compound; space group; functional; result
rhombohedral Ba2NH; R-3m, rhombohedral; r2SCAN shifted to the HSE06 gap; "computed optical absorption onset relative to E_g 0.27 eV; optical absorption edge at 10 μm⁻¹ (direct transitions only) 2.82 eV; α_direct at λ = 589 nm 0.00 per μm; ideal solar cell efficiency η (thickness L = 0.5 μm, direct absorption) 14.5 %"
KGaS2; C2/c; r²SCAN; "shortest Ga–S distance 2.27 Å; shortest K–S distance 3.19 Å"
kröhnkite-type Na2Cd(SeO4)2·2H2O; -; r²SCAN; "shear modulus 18.5 GPa; modulus of elasticity in tension 48.0 GPa; ν 0.30; ρ_calc 3.62 g/cc; bulk modulus 38.8 GPa; universal elastic anisotropy (A_U) 0.41"
orthorhombic Pd3Ge; Cmcm, orthorhombic; r²SCAN; "mean Bader charge on palladium atoms -0.19 e; mean Bader charge on germanium atoms 0.56 e"